{"compound": "BaAg2TiO4", "space_group": "I222, #23", "method": "r2SCAN meta-GGA", "rms displacement of Ti along the a axis at 298 K [Å]": 0.092, "rms displacement of Ti along the b axis at 298 K [Å]": 0.100, "rms displacement of Ti along c at 298 K [Å]": 0.086, "rms displacement of O along the a axis at 298 K [Å]": 0.115, "rms displacement of O along the b axis at 298 K [Å]": 0.126, "rms displacement of O along c at 298 K [Å]": 0.130}
{"compound": "pyroxene CaZnGe2O6", "system": "substitutional Al impurity at the Zn site, in the growth environment that most promotes this defect", "method": "r2SCAN with HSE06 band edges", "remark": "further charges may be stable", "defect formation energy with EF halfway between the VBM and CBM [eV]": -0.38}
{"compound": "Ca6VN5", "space_group": "P6_3/mcm, #193", "method": "r2SCAN shifted to the HSE06 gap", "α_direct at λ = 589 nm [per μm]": 20}
{"compound": "Sc5IrCu4", "space_group": "P4/mmm", "method": "r2SCAN meta-GGA", "electric field gradient Vzz at Ir [×10²¹ V/m²]": -2.56, "asymmetry parameter of the electric field gradient at Ir": 0.00, "magnitude of CQ(Ir) [MHz]": 50.5, "Ir NQR frequency ν_NQR (highest line) [MHz]": 25.3}
{"compound": "Y2PdPt", "space_group": "P4/mmm, #123", "method": "r2SCAN meta-GGA", "electric field gradient Vzz at Pd [×10²¹ V/m²]": -0.15, "magnitude of CQ(Pd) [MHz]": 2.41, "Pd NQR frequency ν_NQR (highest line) [MHz]": 0.722}
{"compound": "Sb4Se3", "space_group": "R-3m", "method": "r2SCAN+SOC", "remark": "The undoped crystal's own electrons and holes change the coefficient by 10 μV/K or more up to 10²⁰ per cm³ at 300 K, up to 10²⁰ at 600 K and up to 10²⁰ at 900 K, and the second set's often at heavier doping and lower temperature too. Those values, of which some even have their sign reversed, hang on the overlap, and on giving electrons and holes the same relaxation time. r2SCAN can close a real gap. HSE06 gives these bands no gap", "undoped Seebeck coefficient at room temperature in the density-of-states scattering model [μV K⁻¹]": -2, "undoped Seebeck coefficient at 600 K in the density-of-states scattering model [μV K⁻¹]": -12, "undoped Seebeck coefficient at 900 K in the density-of-states scattering model [μV K⁻¹]": -8}
{"compound": "Fe5Pt", "space_group": "Cmmm", "method": "r2SCAN+SOC", "orbital moment μL of Pt for spins parallel to the c axis [Bohr magnetons]": 0.120, "μ_orb of Pt (spins ∥ b) [Bohr magnetons]": 0.122}
{"compound": "K3(CO3)F", "space_group": "R-3c, #167", "system": "K interstitial, in the growth environment that most promotes this defect", "method": "r2SCAN with HSE06 band edges", "remark": "further charges may be stable", "E_form at the VBM (q = +1) [eV]": -2.21, "E_form at the VBM (q = 0) [eV]": 2.90}
{"compound": "YAlTeO6", "space_group": "P-31c", "system": "holes", "method": "HSE06+SOC", "peak τ-scaled power factor σS²/τ at room temperature [×10¹⁰ W/(m K² s)]": 20, "peak τ-scaled power factor σS²/τ at 600 K [×10¹⁰ W/(m K² s)]": 29, "peak τ-scaled power factor σS²/τ at 900 K [×10¹⁰ W/(m K² s)]": 32}
{"compound": "CdGa4As4Se", "space_group": "R3m, #160", "system": "hole transport", "method": "r2SCAN+SOC", "remark": "The undoped crystal's own electrons and holes change the coefficient by 10 μV/K or more up to 10¹⁸ per cm³ at 900 K, and the second set's often at heavier doping and lower temperature too. Those values hang on the gap, and on giving electrons and holes the same relaxation time. r2SCAN usually makes a gap too narrow. HSE06 gives these bands a gap of 1.04 eV", "highest power factor normalised by the relaxation time at 600 K with a Seebeck coefficient of magnitude no less than 100 microvolts per K [×10¹⁰ W/(m K² s)]": 16}
{"compound": "Ag2SF", "space_group": "Imma, #74", "method": "r2SCAN meta-GGA", "universal elastic anisotropy index": 2.5}
{"compound": "4H-SiC–DyN0.39O0.91 interface", "method": "r2SCAN with hybrid band edges", "remark": "a learned potential made the glass; 4f levels left out; this method missed its lab check", "hole barrier height [eV]": 0.306}
{"compound": "MoRh2Ir", "space_group": "Ama2", "system": "193Ir Mössbauer spectrum", "method": "r2SCAN meta-GGA", "Ir Mössbauer ΔEQ [mm/s]": -0.86, "electric field gradient Vzz at Ir [×10²¹ V/m²]": -5.49, "asymmetry parameter of the electric field gradient at Ir": 0.31}
{"compound": "K2LiVO4", "space_group": "C2/m, #12", "system": "absolute temperature 300 K", "method": "r2SCAN meta-GGA", "frequency at 90% cumulative lattice thermal conductivity for 100 nm grains [cm⁻¹]": 204}
{"compound": "Fr2AgMoCl6", "space_group": "Fm-3m, #225", "method": "r2SCAN+SOC", "MAE density [MJ/m³]": -0.0007, "magnetocrystalline energy [meV per magnetic atom]": -0.0013}
{"compound": "Ta5Tc4Os", "space_group": "P4/mmm, #123", "system": "189Os Mössbauer spectrum", "method": "r2SCAN meta-GGA", "quadrupole coupling eQV_zz at the Os site [mm/s]": -11.09, "electric field gradient Vzz at Os [×10²¹ V/m²]": -15.6, "asymmetry parameter of the electric field gradient at Os": 0.00}
{"compound": "K2La(NO3)5·2H2O", "space_group": "Fdd2, #43", "method": "r2SCAN meta-GGA", "rms displacement of N along the a axis at 298 K [Å]": 0.157, "rms displacement of N along the b axis at 298 K [Å]": 0.142, "rms displacement of N along c at 298 K [Å]": 0.147, "rms displacement of H along the a axis at 298 K [Å]": 0.208, "rms displacement of H along the b axis at 298 K [Å]": 0.189, "rms displacement of H along c at 298 K [Å]": 0.213}
{"compound": "La2Pd4AuSb3", "space_group": "P-4m2, #115", "method": "r2SCAN meta-GGA", "electric field gradient Vzz at La [×10²¹ V/m²]": -0.36, "magnitude of CQ(La) [MHz]": 1.81, "La NQR frequency ν_NQR (highest line) [MHz]": 0.348, "electric field gradient Vzz at Au [×10²¹ V/m²]": 16.0, "asymmetry parameter of the electric field gradient at Au": 0.00}
{"compound": "Ba4PtAg2", "space_group": "C2/m, #12", "method": "r2SCAN meta-GGA", "electric field gradient Vzz at Pt [×10²¹ V/m²]": -5.18, "asymmetry parameter of the electric field gradient at Pt": 0.06}
{"compound": "CuZn2AlS4", "space_group": "I-42m, #121", "system": "neutral Zn-site vacancy, Zn-rich regime", "method": "r2SCAN meta-GGA", "remark": "ends as Cu on Zn's site beside a vacancy of Cu", "energy of formation [eV]": 2.46}
{"compound": "NbAu2", "space_group": "P6/mmm", "method": "r2SCAN meta-GGA", "magnitude of CQ(Au) [MHz]": 154, "Au NQR frequency ν_NQR (highest line) [MHz]": 76.9}
{"compound": "Sr2CuRuO6", "space_group": "I4/m, #87", "method": "r2SCAN meta-GGA", "mean-field ordering temperature [K]": 110, "ΘCW [K]": 43, "energy span of the magnon dispersion [meV]": 79}
{"compound": "ScInO3", "space_group": "R-3, #148", "system": "substitutional Cl impurity at the O site, in the growth environment that most promotes this defect", "method": "r2SCAN with HSE06 band edges", "E_form at the VBM (q = +1) [eV]": -1.11}
{"compound": "Mg2Zn3SeS4", "space_group": "I-4m2", "system": "holes", "method": "HSE06+SOC", "Seebeck coefficient α for a doping density of 1e+18/cm³ at 600 K [μV K⁻¹]": 746, "Seebeck coefficient α for a doping density of 1e+19/cm³ at 600 K [μV K⁻¹]": 548, "Seebeck coefficient α for a doping density of 1e+20/cm³ at 600 K [μV K⁻¹]": 350, "Seebeck coefficient α for a doping density of 1e+21/cm³ at 600 K [μV K⁻¹]": 156}
{"compound": "Sm2SCl4", "space_group": "C2/c, #15", "method": "r2SCAN meta-GGA", "electron-polaron mass m_pol [mₑ]": 5.4}
{"compound": "MoMn3N", "space_group": "Pm-3m, #221", "method": "r2SCAN meta-GGA", "ΘCW [K]": 56}
{"compound": "NdBi2O4Br", "space_group": "P4/mmm, #123", "system": "Bi-on-Nd antisite defect, in the growth environment that most promotes this defect", "method": "r2SCAN with HSE06 band edges", "E_form at the VBM (q = +1) [eV]": -0.60, "E_form at the VBM (q = 0) [eV]": 0.02}
{"compound": "C8H7CuO2S", "space_group": "Pc, #7", "system": "hole transport", "method": "r2SCAN+SOC", "Seebeck coefficient α for a doping density of 1e+18/cm³ at room temperature [μV K⁻¹]": 496, "Seebeck coefficient α for a doping density of 1e+19/cm³ at room temperature [μV K⁻¹]": 298, "Seebeck coefficient α for a doping density of 1e+20/cm³ at room temperature [μV K⁻¹]": 105}
{"compound": "Ba6IrPdAu2", "space_group": "R3", "method": "r2SCAN meta-GGA", "electric field gradient Vzz at Ir [×10²¹ V/m²]": -0.80, "asymmetry parameter of the electric field gradient at Ir": 0.00, "magnitude of CQ(Ir) [MHz]": 15.8, "Ir NQR frequency ν_NQR (highest line) [MHz]": 7.90}
{"compound": "Y4Si2O7S3", "space_group": "I41/amd", "system": "electrons", "method": "r2SCAN+SOC", "Seebeck coefficient α for a doping density of 1e+21/cm³ at 600 K [μV K⁻¹]": -43}
{"compound": "Ag2Ga2Se3S", "space_group": "C2, #5", "method": "r2SCAN meta-GGA", "rms displacement of Se along the a axis at 298 K [Å]": 0.128, "rms displacement of Se along the b axis at 298 K [Å]": 0.114, "rms displacement of Se along c at 298 K [Å]": 0.113, "rms displacement of S along the a axis at 298 K [Å]": 0.105, "rms displacement of S along the b axis at 298 K [Å]": 0.117, "rms displacement of S along c at 298 K [Å]": 0.117}
{"compound": "IrPd2In4", "space_group": "I4/mmm, #139", "system": "193Ir Mössbauer spectrum", "method": "r2SCAN meta-GGA", "Ir Mössbauer ΔEQ [mm/s]": 0.16, "electric field gradient Vzz at Ir [×10²¹ V/m²]": 1.01, "asymmetry parameter of the electric field gradient at Ir": 0.00}